DFT results

Compound	Symmetry	Case	Functional	Remark	Result
NiAl	Pm-3m	substrate-free layer, 3.06 nm thick, parallel to the (111) plane, conduction along [10-1] at 300 K, 37 layers of atoms, each face ending in aluminum	RPBE on rescaled r²SCAN geometries	not checked against measurements	ballistic conductance per unit width at E − EF = -0.2 eV 28.1 G₀/nm; ballistic conductance per unit width at E − EF = -0.1 eV 27.8 G₀/nm; ballistic conductance per unit width at E − EF = +0.1 eV 25.7 G₀/nm; ballistic conductance per unit width at E − EF = +0.2 eV 28.2 G₀/nm
CH on the Co/Si-terminated CoSi(100) surface at an initial Si adatom coverage of 13.7 nm⁻²	-	lateral cell area: 1.17 nm²	rev-vdW-DF2	-	total net Bader charge summed over the adsorbate atoms -1.92 e; Δφ on adsorption -0.13 eV; top harmonic vibrational frequency of the adsorbed species 2984 1/cm
an O vacancy near the interface of amorphous Al2O3 on amorphous In3GaZn2O8	-	0.4 Å into the amorphous In3GaZn2O8 from interface 1	r²SCAN	one site in one model; shallow levels aren't counted; a lower structure may be missing	stable defect charge from VBM to CBM of amorphous In3GaZn2O8 2 e
amorphous SiO2 with 4.1×10¹⁴ OH/cm²	-	reaction O-H* + SnCl4 → O-SnCl3* + HCl, A = 1.45 nm², P = 10 Pa	transition-state theory on HSE06-D3(BJ)//r²SCAN+rVV10	r2SCAN+rVV10 missed its lab check on sticking probabilities; a lower path may exist; one patch of a glass that a learned potential made; the slab has a lower form	base-10 logarithm of the per-site net rate in s⁻¹ at 150 °C, assuming no competing reactions -0.4; base-10 logarithm of the per-site net rate in s⁻¹ at 250 °C, assuming no competing reactions -0.4; base-10 logarithm of the per-site net rate in s⁻¹ at 350 °C, assuming no competing reactions -0.4; base-10 logarithm of the per-site net rate in s⁻¹ at 450 °C, assuming no competing reactions -0.4
polar orthorhombic HfO2 containing Sn on 3.12% of cation sites and uncompensated V_O on 1.56% of O sites	-	unstressed, one Hf31SnO63 SQS, +P to −P along the lowest unconstrained path located, 32 f.u. switched	r²SCAN+rVV10	not checked against measurements; the path passes a structure below both polar states; the saddle is unconfirmed; a path that begins at a vacancy wasn't tried	energy barrier for polarization reversal 58.6 meV per formula unit
SiF2 adsorbed on W(110)	-	-	detailed balance with unit sticking on r²SCAN+rVV10//rev-vdW-DF2	the same calculation in rev-vdW-DF2 missed its lab check on binding energies	log10 of the desorption rate constant in s⁻¹ at 200 °C -14.8; log10 of the desorption rate constant in s⁻¹ at 300 °C -9.4; log10 of the desorption rate constant in s⁻¹ at 400 °C -5.5
a-InGaO (In:Ga = 3:1)	-	O atom (bonded to 4 In at 2.13 to 2.31 Å), quenched structure 3, no defects	r²SCAN with semicore states	such values missed their lab check; a learned potential made the glass	¹⁷O quadrupole coupling constant (C_Q) 2.76 MHz
amorphous Al2O3 with 7.2×10¹⁴ OH/cm²	-	reaction BuNH2 → C4H10N* + H* (by N-H scission; BuNH2 = butylamine), A = 1.11 nm², P = 10 Pa	transition-state theory on HSE06-D3(BJ)//r²SCAN+rVV10	r2SCAN+rVV10 missed its lab check on sticking probabilities; one patch of a glass that a learned potential made; the product can fall back, so it assumes a further step that takes 1 s; the slab has a lower form; with estimated vibrations	base-10 logarithm of the per-site net rate in s⁻¹ at 150 °C, assuming no competing reactions -15.4; base-10 logarithm of the per-site net rate in s⁻¹ at 250 °C, assuming no competing reactions -12.5; base-10 logarithm of the per-site net rate in s⁻¹ at 350 °C, assuming no competing reactions -12.0; base-10 logarithm of the per-site net rate in s⁻¹ at 450 °C, assuming no competing reactions -12.3
gaseous WS3	-	name: tungsten trisulfide	ωB97M-V without VV10//ωB97X-D3(BJ)	-	magnitude of the dipole moment 3.30 D
free pair of neutral carbon and arsenic atoms	-	lowest-energy spin-unrestricted solution found	scalar-relativistic r²SCAN	-	excess of α over β electrons at an interatomic distance of 0.9 Å 1; excess of α over β electrons at an interatomic distance of 1 Å 1; excess of α over β electrons at an interatomic distance of 1.1 Å 1; excess of α over β electrons at an interatomic distance of 1.2 Å 1; excess of α over β electrons at an interatomic distance of 1.3 Å 1; excess of α over β electrons at an interatomic distance of 1.4 Å 1
AlMe2Cl adsorbed on hydroxylated wurtzite ZnO(0001), with 5.6 bridging OH per nm²	-	coverage 0.92 per nm², reacted: split into AlC2H6 (on O) and Cl (on Zn), 1 Al-Cl bond opened	RPBE-D3//r²SCAN+rVV10	not checked against measurements; the slab has an unscreened polarization field; counts from the monomer, though the vapour can be largely dimers; other products may be lower	energy change on reactive adsorption of the gas-phase molecule (negative if exothermic) -3.71 eV
polar orthorhombic (Pca21) ZrO2 with B on 6.25% of the cation sites and compensating vacancies on 1.56% of the O sites	-	stress-free, one quasi-random Zr30B2O63 cell, single domain, axis 1 the long one and 3 along the polarization as counted from fluorite	LDA	not checked against measurements	stiffness coefficient C44 70 GPa; stiffness coefficient C55 78 GPa; stiffness coefficient C66 110 GPa
monoclinic Ga2O3	-	defect pair of a substitutional N impurity at the O site and a substitutional N impurity at the O site, charge-state-specific ground-state geometry	HSE	the pair may not be bound; its two charges lie on unlike sites or axes; not checked against measurements	transition level (0/2-) above Ev 3.66 eV; dε(0/-2)/dP, referenced to the VBM 17 meV/GPa; pressure dependence of the (0/-2) level depth below EC, d(EC − ET)/dP 29 meV/GPa
amorphous phase of In-Ga-Zn-O with 5:1:3 cation stoichiometry	-	O atom (bonded to 2 Ga and 1 Zn; 3.88 Å from the defect) at interstitial H (charge +1; as a hydroxyl; nearest metals Zn at 2.4 Å, In at 2.6 Å, Ga at 2.6 Å, In at 2.8 Å and In at 3.1 Å)	LAK on r²SCAN geometries	such values missed their lab check; a learned potential made the glass	¹⁷O quadrupole coupling constant (C_Q) 4.16 MHz
interstitial oxygen near the interface between amorphous SiO2 and the underlying amorphous InGaZnO4	-	1.7 Å into the amorphous InGaZnO4 from interface 2, bonded to 1 O at charge +2, bonded to 1 Ga + 1 In + 1 Zn at charge -2	HSE	one site in one model; the glass itself may hold the carrier; not converged with the cell's size; this method missed its lab check	Fermi level above the amorphous SiO2 VBM at which charge states 0 and -2 have equal formation energy 3.25 eV; (0/-2) charge transition level below the CBM of amorphous SiO2 4.22 eV
O/HfSi(210) (atomic adlayer, Si-terminated substrate, b < c < a)	-	lateral cell area: 1.07 nm²	rev-vdW-DF2	-	work function of the adsorbate-covered surface at 0.9 per nm² 4.45 eV; average Bader charge per adsorbate at a coverage of 0.9 nm⁻² -1.46 e; work function of the adsorbate-covered surface at 3.7 per nm² 4.56 eV; average Bader charge per adsorbate at a coverage of 3.7 nm⁻² -1.45 e; work function of the adsorbate-covered surface at 5.6 per nm² 4.84 eV; average Bader charge per adsorbate at a coverage of 5.6 nm⁻² -1.44 e